Computed values

r2SCAN meta-GGA gives NaCd2InS4 (space group I-42m) (on the lattice of AgCd2InS4) a theoretical minimum vertical band gap of 2.142 eV.
MN15-L gives tetragonal K2O (space group P4_2/mnm, No. 136) a theoretical minimum vertical band gap of 0.362 eV.
r2SCAN+D3(BJ) gives monoclinic GeBr4 (space group C2/c, No. 15) (at 8 GPa) a theoretical minimum vertical band gap of 3.076 eV.
HSE06 hybrid DFT predicts that tetragonal MgC2 (space group P4_2/mnm, No. 136) has a theoretical minimum vertical band gap of 4.017 eV and a median of the optical transition energies of 8.302 eV.